Calculations on tetragonal AgAuLiPO4 (I-4, tetragonal) with r2SCAN+D4 (remark: doubtful: the cell and its end members may not have kept one structure) yield an enthalpy of mixing ΔH_mix from the I-4 end members Ag2LiPO4 and Au2LiPO4 of 2.164 meV atom⁻¹.